Calculations on Na substituting for Ge (site 2 of 2) in Ge3N4 in P31c (1 in 12) with LDA (remark: doubtful: it includes the strain energy of another functional's geometry) yield an energy of substitution of 6.97 eV. With PBEsol, we obtain for a substitutional gold impurity at the iridium site in Mg₃Ir₂Cu in C2/m (substitution level 1/8) an energy of substitution of -0.61 eV. With AM05, we obtain for a substitutional arsenic impurity at the germanium site (site 3 of 7) in Sn₃Ge₇Si₂ in Cm (substitution level 1/21) (remark: doubtful: it includes the strain energy of another functional's geometry) an energy of substitution of 0.37 eV. Calculations on a substitutional vanadium impurity at the titanium site (next to 4 Al and 8 Ti) in Ti₅Zn₂Al in I4/mmm (substitution level 1/20) with HSE06 yield an energy of substitution of 0.22 eV. Calculations on a substitutional zinc impurity at the indium site in CaAu₂In in P6₃/mmc (substitution level 1/8) with BEEF-vdW yield an energy of substitution of 0.12 eV. With SevenNet-0 (machine-learned potential), we obtain for Co substituting for Ni (site 1 of 2) in HfMoNi6 in P-6m2 (1 in 18) an energy of substitution of 0.30 eV. With r2SCAN, we obtain for a substitutional mercury impurity at the aluminum site (3-fold site) in Ga₂Al₂N₃P in R3m (substitution level 1/8) an energy of substitution of 3.07 eV. With r2SCAN, we obtain for In substituting for Hg (site 2 of 2) in CuHgSeBr in Pmma (1 in 8) an energy of substitution of 0.18 eV. With PET-OMat-S (machine-learned potential), we obtain for a substitutional hafnium impurity at the titanium site in Ti₃AuC in Pm3̄m (substitution level 1/21) an energy of substitution of 0.14 eV. With MACE-MPA-0 (machine-learned potential), we obtain for a substitutional iron impurity at the copper site in UCu₄Al₈ in I4/mmm (substitution level 1/8) an energy of substitution of -0.41 eV. With r2SCAN, we obtain for a substitutional gallium impurity at the nickel site in Ti₂Ni in Fd3̄m (substitution level 1/8) an energy of substitution of -0.12 eV. With PBEsol, we obtain for Ga substituting for Pb (next to 3 S and 3 Te) in Pb7S2Te5 in P-1 (1 in 14) an energy of substitution of 0.89 eV. Calculations on a substitutional silver impurity at the magnesium site in ilmenite magnesium titanium trioxide (substitution level 1/8) with HSE06 (remark: doubtful: it includes the strain energy of another functional's geometry) yield an energy of substitution of 7.09 eV. With HSE06, we obtain for a substitutional bromine impurity at the oxygen site (next to 1 W) in wolframite-type magnesium wolframate (substitution level 1/16) an energy of substitution of 4.73 eV. With PBEsol, we obtain for Ga substituting for Al (13-fold site) in Ti6Ir7Al16 in Fm-3m (1 in 16) an energy of substitution of 0.57 eV. Calculations on a substitutional aluminum impurity at the zinc site in MnZnGa₂ in P4/mmm (substitution level 1/8) with r2SCAN (remark: doubtful) yield an energy of substitution of -0.02 eV. With PET-OMAD-S (machine-learned potential), we obtain for a substitutional germanium impurity at the tin site (4-fold site) in SrMg₂Sn₂ in Cmme (substitution level 1/12) an energy of substitution of 0.18 eV. Calculations on a substitutional selenium impurity at the arsenic site (site 2 of 3) in Ga₃AlAs₃Sb in R3m (substitution level 1/12) with r2SCAN (remark: doubtful) yield an energy of substitution of 0.43 eV. With WC, we obtain for As substituting for P in CaAuP in P63/mmc (1 in 8) an energy of substitution of 0.18 eV. With N12, we obtain for a substitutional hydrogen impurity at the oxygen site in zircon-type lutetium vanadate (substitution level 1/24) (remark: doubtful: it includes the strain energy of another functional's geometry) an energy of substitution of 4.70 eV. Calculations on a substitutional arsenic impurity at the antimony site in Ga₂SbS₄ in I4/m (substitution level 1/4) with PBEsol yield an energy of substitution of 0.51 eV. With r2SCAN+SOC, we obtain for a substitutional gallium impurity at the platinum site in Y₄PtAl₃ in Pmm2 (substitution level 1/4) an energy of substitution of 1.26 eV. With PET-OMat-S (machine-learned potential), we obtain for a substitutional sulfur impurity at the phosphorus site in chalcopyrite magnesium silicon diphosphide (substitution level 1/20) an energy of substitution of -0.29 eV. Calculations on a substitutional hafnium impurity at the molybdenum site in 2H-molybdenum(IV) selenide (substitution level 1/8) with MACE-MPA-0+D3(BJ) (machine-learned potential) yield an energy of substitution of -0.87 eV.